Computed values

Formula & Symmetry & Functional & Result \\
\hline
Ti$_{4}$AsTe$_{5}$ & C2/m, #12 & DFT (r2SCAN) & volume-normalised absorption cross-section of a small spherical particle in water over 400–700 nm 15 μm²/μm³; volume-normalised absorption cross-section of a small spherical particle in water over 700–1350 nm 7.0 μm²/μm³ \\
CsKSnSeS2 & C2/m & r2SCAN+rVV10 & single-crystal elastic constant C11 34.4 GPa; single-crystal elastic constant C12 5.1 GPa; single-crystal elastic constant C13 15.5 GPa; single-crystal elastic constant C22 39.1 GPa; single-crystal elastic constant C23 3.5 GPa; single-crystal elastic constant C33 33.0 GPa \\
SrAg$_{2}$GeSe$_{2}$S$_{2}$ & C2, #5 & DFT (r2SCAN) & electron density-of-states effective mass 0.27 mₑ; conduction band effective density of states N$_{c}$ at 300 K 3.5e+18 cm⁻³; energy distance from the lowest conduction band to the next 1.49 eV; valence-band hole effective mass 0.41 mₑ; hole DOS mass m$_{dh}$ 0.43 mₑ; N$_{V}$ (300 K) 7.2e+18 cm⁻³ \\
La2CoGaSn & P4/mmm & DFT (r2SCAN) & total magnetic moment per atom 0.0 μB per atom \\
Na4CaH6 & Cmcm & r2SCAN with spin–orbit coupling & hole-band spin splitting 0.00 meV; spin-splitting parameter α of the valence band 0.00 eV Å; CB spin splitting 0.00 meV; spin-splitting coefficient α$_{CB}$ 0.00 eV Å \\
Ti6IrPd5 & Immm & DFT (r2SCAN) & number of electrons in occupied 3d states per Ti atom 2.8; occupied Ti 3d band centre relative to E$_{F}$ -1.93 eV; number of electrons in occupied 5d states per Ir atom 8.0; occupied Ir 5d band centre relative to E$_{F}$ -3.36 eV; number of electrons in occupied 4d states per Pd atom 9.2; occupied Pd 4d band centre relative to E$_{F}$ -3.88 eV \\
cesium strontium fluoride Cs$_{3}$Sr$_{2}$F$_{7}$ & I4/mmm, #139 & hybrid DFT (HSE06) & calculated energy gap 7.9 eV \\
Ca$_{2}$Ir$_{2}$Ge$_{2}$C & C2/m, #12 & DFT (r2SCAN) & average net Bader charge per Ca atom 1.41 e; average net Bader charge per Ir atom -0.73 e; average net Bader charge per Ge atom -0.24 e; average net Bader charge per C atom -0.88 e \\
Ni6CuZn2 & C2/m & DFT (r2SCAN) & average net Bader charge per Ni atom -0.09 e; average net Bader charge per Cu atom -0.02 e; average net Bader charge per Zn atom 0.29 e \\
Mg3AuZn2 & P4/mmm & DFT (r2SCAN) & plasma energy 7.85 eV; rms band velocity at the Fermi level 12.1 ×10⁵ m/s; figure of merit ρ$_{0λ}$ 10.1 ×10⁻¹⁶ Ω m²; lowest plasma frequency ω$_{p}$ 7.42 eV; ħω_p (max) 8.06 eV; ρλ product along the best axis 9.63 ×10⁻¹⁶ Ω m² \\
intermetallic Cr$_{2}$MnCo & P4mm, #99 & DFT (r2SCAN) & ε″ (interband, 3 eV) 28; ε″ (interband, 5 eV) 8.7 \\
CrGeS3 & P21/m & r2SCAN+rVV10 & hole DOS mass m$_{dh}$ 1.8 mₑ; N$_{V}$ (300 K) 6.2e+19 cm⁻³; E(VB) − E(VB−1) in the spin channel of the valence-band maximum 0.05 eV \\